- Sr2ThCu2S5 in C2/m: HISS+SOC volume 22.6 Å³ per atom
- Cu2MoTi3 in P-3m1: revTPSS (remark: doubtful: it includes the strain energy of another functional's geometry) formation energy -0.07 eV per atom
- Zn3MgSe4 in P-4m2: SevenNet-l3i5 (machine-learned potential) formation energy -0.84 eV per atom
- Li2BeGeSe4 in I-4, on the lattice of Li2BeSiSe4: PBEsol lowest optical phonon at the zone centre (negative if imaginary) 69.03 cm⁻¹, mean electronic relative permittivity 6.318, long-wavelength refractive index (mean over directions) 2.514, birefringence (extraordinary less ordinary index) 0.090
- InSiTe3 in R-3: r²SCAN+rVV10 (remark: doubtful: it includes the strain energy of another functional's geometry) formation energy -0.29 eV per atom
- Al3BP3Sb in P3m1: PET-OMAD-S (machine-learned potential) volume 19.8 Å³ per atom
- SnAgSr2 in C2: MACE-MPA-0 (machine-learned potential) (remark: doubtful: it relaxed to a cell whose proportions differ from the given one's by over 8%) highest zone-centre vibration of the computed cell 121.8 cm⁻¹
- Sc4Te5Se in C2: GW (G0W0 from r²SCAN) theoretical band gap 1.53 eV